First-principles data

Within DFT (LDA), PdCu$_{2}$Ag [P4/mmm, tetragonal] (at the lattice parameters of PdCu$_{2}$In) is found to have a mean Fermi velocity of 7.192 10⁵ m/s. Within DFT-r2SCAN, NaBeAs [P6$_{3}$/mmc, hexagonal] (at the lattice parameters of NaBeSb) is found to have a mean distance to the nearest neighbour of 2.713 Å and a mean distance from the As site to its 3 nearest neighbours of 2.401 Å. sodium hexafluorotantalate (NaTaF$_{6}$) [Fm-3m, cubic] was studied in MS2 (remark: doubtful), where its hole mass (harmonic mean over directions) equals 5.859 m_e. Ti$_{3}$Se$_{2}$Te$_{4}$ [P-3m1, trigonal] was studied in rVV10, where its bulk modulus equals 36 GPa. Within DFT-PBEsol, cobalt disilicide (CoSi$_{2}$) [I4/mcm, tetragonal] (at 4.5 GPa) is found to have a density of states within about 0.2 eV of the Fermi level of 0.334 states/eV per atom. Within DFT-PBEsol, CsYIn$_{2}$BrCl$_{5}$ [P1, triclinic] is found to have a bulk modulus of 10 GPa. TaFeNiAl [F-43m] was studied in DFT-PBEsol (remark: without LO-TO splitting), where its highest zone-center phonon frequency equals 316 cm-1. Ag2B2Te3Se [C2] was studied in DFT-PBEsol, where its formation energy equals 0.14 eV/atom. Within DFT-r2SCAN, BeInAlTeSe$_{3}$ [P1, triclinic] (at 6 GPa) is found to have a lowest optical phonon at the zone centre (negative if imaginary) of 69.36 cm⁻¹, a mean electronic relative permittivity of 6.907 and a long-wavelength refractive index (mean over directions) of 2.628. Mo6GaSi [Pm-3] was studied in DFT-r2SCAN, where its electron-phonon coupling constant λ equals 0.457 and its electrons' mean free path at 300 K equals 6.151 nm. cubic K$_{2}$LiAlH$_{6}$ (at 3 GPa) was studied in QSGW, where its computed smallest direct gap equals 6.533 eV. MgPb$_{3}$S$_{2}$Se$_{2}$ [Pmm2, orthorhombic] was studied in vdW-DF2, where its computed smallest direct gap equals 0.673 eV.